Calculated properties

- model structure 2 for the SiO2-on-Si(110) system, O atom (bonded to 2 Si at 1.61 Å with an angle of 123°; 3.5 Å from the defect's centre; 0.4 Å into the amorphous SiO2 from the interface) at a Si dangling bond (backed by three Si, a centre of the Pb family) (charge +1; 2.6 Å into the Si from the interface) in a stack: HSE06 ΔSCF (remark: atoms' shifts narrowly missed their lab check; one small model of the interface) core-level O 1s binding-energy shift (relative to the same atom without the defect) 0.47 eV
- amorphous 3:1:1 indium-gallium-zinc oxide, O atom (of a hydroxyl; neighbours Ga at 1.88 Å (which has 4 O), In at 2.36 Å (5 O); H at 0.993 Å; 0.99 Å from the defect) at an O vacancy holding two H (charge +2; as one H on metal and a hydroxyl; the missing O was bonded to 3 In and 1 Ga; nearest metals Ga at 1.7 Å, In at 2.3 Å, In at 2.6 Å, In at 2.9 Å and In at 3.3 Å): HSE06 ΔSCF on r2SCAN geometries (remark: a learned potential made the glass; without the cell's charged background, about 0.2 eV higher per unit of positive charge) core-level O 1s binding-energy shift (relative to its element's mean in the defect-free film) 1.45 eV
- wurtzite AlN (P63mc), Ge on Al's site next to O on N's site, charge 0, atom: O with 3 Al at 1.79 to 1.81 Å, part of the defect: HSE06 ΔSCF on r2SCAN geometries (remark: such values missed their lab check) core-level O 1s binding-energy shift (relative to O on N's site at charge +1) -2.56 eV
- amorphous 4:2:3 indium-gallium-zinc oxide, O atom (neighbours Ga at 1.98 Å (which has 6 O), In at 2.06 Å (5 O), In at 2.09 Å (5 O); 3.71 Å from the defect) at an O vacancy holding one H (charge +1; as H on metal; the missing O was bonded to 1 In, 1 Ga and 2 Zn; nearest metals Zn at 1.9 Å, Zn at 2.0 Å, Ga at 2.9 Å, Ga at 3.0 Å and In at 3.7 Å): LAK ΔSCF on r2SCAN geometries (remark: not checked against measurements; a learned potential made the glass; includes a lasting rearrangement of the glass; without the cell's charged background, about 0.2 eV higher per unit of positive charge) core-level O 1s binding-energy shift (relative to its element's mean in the defect-free film) -0.24 eV
- amorphous 4:1:1 indium-gallium-zinc oxide, O atom (neighbours Zn at 1.97 Å (which has 4 O), In at 2.17 Å (5 O), In at 2.25 Å (6 O), In at 2.33 Å (6 O)), undefected host, quenched structure no. 1: LAK ΔSCF on r2SCAN geometries (remark: not checked against measurements; a learned potential made the glass) core-level O 1s binding-energy shift (relative to its element's mean in the defect-free film) -0.18 eV
- Si3N4 with an overlayer of SiO2 (model 2), O atom (bonded to 2 Si at 1.67 to 1.68 Å with an angle of 114°; 2.5 Å from the defect's centre; 2.0 Å into the amorphous Si3N4 from the interface) at a Si dangling bond (backed by three N) (charge -1; 2.5 Å into the amorphous Si3N4 from the interface) in a stack: HSE06 ΔSCF (remark: atoms' shifts narrowly missed their lab check; one small model of the interface; includes this model's interface dipole) core-level O 1s binding-energy shift (relative to the mean line inside the amorphous SiO2 without the defect) -2.01 eV
- bixbyite indium oxide (Ia-3), vacancy–Zr complex (V_In–Zr_In), charge -2, on the In site with 6 O at 2.18 Å and the In site with 6 O at 2.13 to 2.23 Å, atom: O with 3 In at 2.04 to 2.13 Å, 2.5 Å from the defect: r2SCAN ΔSCF (remark: such values missed their lab check) core-level O 1s binding-energy shift (relative to the perfect crystal) -1.50 eV, initial-state part of the O 1s shift (relative to the perfect crystal) -1.59 eV, final-state (screening) part of the O 1s shift (relative to the perfect crystal) 0.09 eV
- amorphous InGaZnO4 of low density (5.24 g/cm³), O atom (neighbours Ga at 1.88 Å (which has 4 O), In at 2.10 Å (6 O), Zn at 2.22 Å (5 O), In at 2.36 Å (5 O); 2.82 Å from the defect) at an O vacancy (charge +2; the missing O was bonded to 1 In, 1 Ga and 2 Zn; nearest metals In at 2.3 Å, Zn at 2.4 Å, Zn at 2.5 Å, Ga at 2.8 Å and Zn at 3.4 Å): HSE06 ΔSCF on r2SCAN geometries (remark: not checked against measurements; a learned potential made the glass; without the cell's charged background, about 0.2 eV higher per unit of positive charge) core-level O 1s binding-energy shift (relative to its element's mean in the defect-free film) 0.36 eV
- Al2O3 on In-terminated InAs(001), O atom (bonded to 4 Al at 1.76 to 2.21 Å; 3.1 Å into the amorphous Al2O3 from the interface) in a stack: PBEsol ΔSCF on HSE06 geometries (remark: atoms' shifts narrowly missed their lab check; one small model of the interface) core-level O 1s binding-energy shift (relative to the mean line inside the amorphous Al2O3) 0.52 eV, initial-state part of the O 1s shift (relative to the mean line inside the amorphous Al2O3) 0.64 eV, final-state (screening) part of the O 1s shift (relative to the mean line inside the amorphous Al2O3) -0.12 eV
- clean Mo(110) surface, O atom (bonded to C, and to 3 Mo of the surface) of intact adsorbed tBuCOOH, surface coverage 0.89 nm⁻²: PBEsol ΔSCF on r2SCAN+rVV10 geometries (remark: not checked against measurements) core-level O 1s binding-energy shift (relative to O bonded to C in gaseous tBuCOOH, after adding the adsorbate-free surface's work function) -1.14 eV
- amorphous 2:2:1 indium-gallium-zinc oxide, O atom (of a hydroxyl; neighbours Ga at 1.94 Å (which has 4 O), In at 2.23 Å (6 O), In at 2.36 Å (6 O); H at 0.984 Å; 0.98 Å from the defect) at interstitial H (charge -1; as a hydroxyl; nearest metals Ga at 2.6 Å, In at 2.6 Å, Ga at 2.6 Å, In at 2.7 Å and Ga at 3.1 Å): LAK ΔSCF on r2SCAN geometries (remark: a learned potential made the glass; it may ionize in a larger cell; metals trap two of the electrons, and in HSE06 such forms are almost never as stable as charge +1; without the cell's charged background, about 0.2 eV higher per unit of positive charge) core-level O 1s binding-energy shift (relative to its element's mean in the defect-free film) 2.29 eV
- metal-insulator-metal stack (amorphous Al2O3, TiN(001) electrodes, O excess of 5.2 atoms/nm²), O atom (bonded to 1 Ti at 1.79 Å and 2 Al at 1.93 to 1.97 Å; 3.0 Å from the defect's centre; 1.9 Å into the amorphous Al2O3 from the electrode's outer plane) at O on N's site (in the electrode's outer plane) in a stack: PBEsol ΔSCF on r2SCAN geometries (remark: atoms' shifts narrowly missed their lab check; one small model of the interface; the stack has a lower, rebuilt form; the shift's zero is unsure by a few tenths of an eV) core-level O 1s binding-energy shift (relative to the mean line 3 to 5.5 Å from the metal in the amorphous Al2O3 without the defect) -0.65 eV, initial-state part of the O 1s shift (relative to the mean line 3 to 5.5 Å from the metal in the amorphous Al2O3 without the defect) 0.55 eV, final-state (screening) part of the O 1s shift (relative to the mean line 3 to 5.5 Å from the metal in the amorphous Al2O3 without the defect) -1.20 eV
- α-cristobalite SiO2(101) slab with single (Q3) silanols at a coverage of 4.9 nm⁻², O atom (in C9H17N2O3Zr; bonded to 2 O) of the adsorbed product of the step O-Zr(C5H5)(NMe2)2* + O3 → O-Zr(C5H5)(NMe2)(NMeCH2-OOOH)* (earlier: ZrCp(NMe2)3 binds at O-H and loses NMe2 as HNMe2), surface coverage 0.61 nm⁻²: PBEsol ΔSCF on r2SCAN+rVV10 geometries (remark: not checked against measurements; the product may have lower forms; less sure, as electrons probably drifted into a level that the hole pulls down) core-level O 1s binding-energy shift (relative to O bonded to 2 O in gaseous O3) -6.82 eV
- metal-insulator-metal stack (amorphous HfO2, TiN(001) electrodes, O excess of 5.2 atoms/nm²), O atom (bonded to 4 Hf at 2.03 to 2.54 Å; 0.2 Å from the defect's centre; 4.2 Å into the amorphous HfO2 from the electrode's outer plane) at an O vacancy (4.2 Å into the amorphous HfO2 from the electrode's outer plane) in a stack: LAK ΔSCF on r2SCAN geometries (remark: atoms' shifts narrowly missed their lab check; one small model of the interface; the stack has a lower, rebuilt form; includes a wider rearrangement of the stack; atoms move off their sites; the defect has rebonded away from its first site; the shift's zero is unsure by a few tenths of an eV) core-level O 1s binding-energy shift (relative to the mean line 3 to 5.5 Å from the metal in the amorphous HfO2 without the defect) 0.37 eV
- amorphous 5:1:3 indium-gallium-zinc oxide, O atom (neighbours In at 2.13 Å (which has 5 O), In at 2.14 Å (5 O), In at 2.21 Å (6 O), In at 2.24 Å (6 O); 3.0 Å from the defect) at interstitial H (charge -1; as H on metal; nearest metals In at 2.0 Å, In at 2.0 Å, Zn at 2.4 Å, Zn at 2.8 Å and In at 3.6 Å): r2SCAN ΔSCF (remark: not checked against measurements; a learned potential made the glass; usually not the lowest form at this charge; without the cell's charged background, about 0.2 eV higher per unit of positive charge) core-level O 1s binding-energy shift (relative to its element's mean in the defect-free film) -0.01 eV
- bare CoSi2(111), ending in a Si-Co-Si trilayer, O atom (bonded to 2 Si of the surface) of adsorbed atomic O, coverage 0.91 per nm²: r2SCAN ΔSCF on r2SCAN+rVV10 geometries (remark: not checked against measurements; a bond of the surface opens) core-level O 1s binding-energy shift (relative to O bonded to 2 H in gaseous H2O, after adding the adsorbate-free surface's work function) -4.33 eV, initial-state part of the O 1s shift (relative to O bonded to 2 H in gaseous H2O, after adding the adsorbate-free surface's work function) 1.15 eV, final-state (screening) part of the O 1s shift (relative to O bonded to 2 H in gaseous H2O, after adding the adsorbate-free surface's work function) -5.48 eV
- adsorbate-free Si(100) with buckled Si-Si dimers in a p(2×2) arrangement, O atom (in OH; bonded to H, and to Si of the surface) of reacted SiMe3(OH) (split into C3H9Si (on Si) and OH (on Si)), surface coverage 0.85 nm⁻²: HSE06 ΔSCF on r2SCAN+rVV10 geometries (remark: not checked against measurements; other products may be lower) core-level O 1s binding-energy shift (relative to O bonded to H and Si in gaseous SiMe3(OH)) -1.13 eV
- m-hafnium oxide, H–In complex (H_i–In_Hf), charge 0, atom: O with 1 H at 0.98 Å, 2 Hf at 2.16 to 2.25 Å and 1 In at 2.22 Å, 1.0 Å from the defect: HSE06 ΔSCF on r2SCAN geometries (remark: such values missed their lab check) core-level O 1s binding-energy shift (relative to the same site in the perfect crystal) 2.22 eV, core-level O 1s binding-energy shift (relative to the mean over O's sites in the perfect crystal) 1.96 eV
- a-HfO2/ML-MoS2, O atom (bonded to 1 O at 1.46 Å and 3 Hf at 2.21 to 2.38 Å; 1.5 Å from the defect's centre; 2.7 Å into the amorphous HfO2 from the interface) at an O dangling bond (backed by two Hf) (charge +1; 1.8 Å into the amorphous HfO2 from the interface) in a stack: HSE06 ΔSCF on HSE06+D3(BJ) geometries (remark: atoms' shifts narrowly missed their lab check; one small model of the interface) core-level O 1s binding-energy shift (relative to the same atom without the defect) 2.81 eV
- hydroxylated α-Al2O3(0001), with 15.3 bridging OH per nm², O atom (in CH3O3S, which has no bond to the surface; bonded to S; accepting 2 H bonds from O) of reacted MeSO3H (split into CH3O3S (with no bond to the surface) and H (on O)), coverage 0.73 per nm²: HSE06 ΔSCF on r2SCAN+rVV10 geometries (remark: not checked against measurements; other products may be lower) core-level O 1s binding-energy shift (relative to O bonded to S in gaseous MeSO3H) -2.31 eV
- amorphous 5:1:6 indium-gallium-zinc oxide, O atom (of a hydroxyl; neighbours In at 2.14 Å (which has 5 O), In at 2.20 Å (6 O), Zn at 2.47 Å (5 O); H at 0.994 Å; 0.99 Å from the defect) at interstitial H (charge +1; as a hydroxyl; nearest metals In at 2.5 Å, In at 2.7 Å, In at 2.7 Å, Zn at 2.8 Å and Zn at 3.0 Å): LAK ΔSCF on r2SCAN geometries (remark: a learned potential made the glass; without the cell's charged background, about 0.2 eV higher per unit of positive charge) core-level O 1s binding-energy shift (relative to its element's mean in the defect-free film) 1.31 eV
- amorphous In-Ga oxide (In:Ga = 1:2), O atom (of a hydroxyl; neighbours Ga at 1.87 Å (which has 5 O), In at 2.18 Å (6 O); H at 0.984 Å; 0.98 Å from the defect) at interstitial H (charge +1; as a hydroxyl; nearest metals Ga at 2.5 Å, Ga at 2.6 Å, In at 2.7 Å, Ga at 2.7 Å and In at 2.9 Å): HSE06 ΔSCF on r2SCAN geometries (remark: a learned potential made the glass; includes a lasting rearrangement of the glass; without the cell's charged background, about 0.2 eV higher per unit of positive charge) core-level O 1s binding-energy shift (relative to its element's mean in the defect-free film) 1.12 eV
- ZrO2 on Al2O3 (both amorphous), O atom (bonded to 1 H at 1.00 Å and 2 Al at 1.80 to 1.82 Å; bonded to the added H; 2.9 Å into the amorphous Al2O3 from the interface) at interstitial H (charge +1; 2.2 Å into the amorphous Al2O3 from the interface) in a stack: PBEsol ΔSCF on HSE06 geometries (remark: atoms' shifts narrowly missed their lab check; one small model of the interface; includes a wider rearrangement of the stack; includes this model's interface dipole) core-level O 1s binding-energy shift (relative to the mean line inside the amorphous ZrO2 without the defect) 2.53 eV, initial-state part of the O 1s shift (relative to the mean line inside the amorphous ZrO2 without the defect) 0.98 eV, final-state (screening) part of the O 1s shift (relative to the mean line inside the amorphous ZrO2 without the defect) 1.55 eV
- amorphous In-Ga-Zn oxide (In:Ga:Zn = 2:3:1), O atom (neighbours Ga at 1.87 Å (which has 4 O), In at 2.15 Å (5 O), In at 2.18 Å (6 O); 2.6 Å from the defect) at an O vacancy (charge +2; the missing O was bonded to 1 In and 2 Ga; nearest metals Ga at 2.2 Å, In at 2.3 Å, Ga at 2.4 Å, Ga at 3.4 Å and Zn at 3.5 Å): HSE06 ΔSCF on r2SCAN geometries (remark: not checked against measurements; a learned potential made the glass; without the cell's charged background, about 0.2 eV higher per unit of positive charge) core-level O 1s binding-energy shift (relative to its element's mean in the defect-free film) 0.04 eV